Calculated properties

DFT (LDA) predicts that the (10-11) surface of V7Co6 (R-3m) (11.9 Å film) has a D(E) averaged from about 0.2 eV below to about 0.2 eV above E_F of 1.440 states/eV per atom. r²SCAN+SOC predicts that Au6Ag2In (C2/m) (remark: doubtful) has a D(E) averaged from about 0.2 eV below to about 0.2 eV above E_F of 0.244 states/eV per atom. r²SCAN+rVV10 gives a nanosheet of SbVS₄ (C2/m, no. 12) (1 ML) a D(E) averaged from about 0.2 eV below to about 0.2 eV above E_F of 0.320 states/eV per atom, a spin polarisation of the electronic states near the Fermi level of 80.45 % and a highest spin magnetic moment among all atomic sites of 1.617 μB. HSEsol gives the (101̄0) facet of Sc₄PdNi₂Zn intermetallic (R3̄m, no. 166) (slab thickness = 6.5 Å) a D(E) averaged from about 0.2 eV below to about 0.2 eV above E_F of 0.565 states/eV per atom. hybrid DFT (HSE06) predicts that NiAu₂Zn₃ intermetallic (P4/mmm, no. 123) has a D(E) averaged from about 0.2 eV below to about 0.2 eV above E_F of 0.250 states/eV per atom. SG4 predicts that the (100) facet of In₃AsSb₂ (C2/m, no. 12) (slab thickness = 9.1 Å) has a D(E) averaged from about 0.2 eV below to about 0.2 eV above E_F of 0.419 states/eV per atom. r²SCAN+SOC gives IrRhZnGa (F-43m) a D(E) averaged from about 0.2 eV below to about 0.2 eV above E_F of 0.244 states/eV per atom and an average electron speed at the Fermi level of 8.904 10⁵ m/s. optB88-vdW predicts that the (100) facet of Sr₈Ag intermetallic (I4/mmm, no. 139) (slab thickness = 6.8 Å) has a D(E) averaged from about 0.2 eV below to about 0.2 eV above E_F of 1.108 states/eV per atom.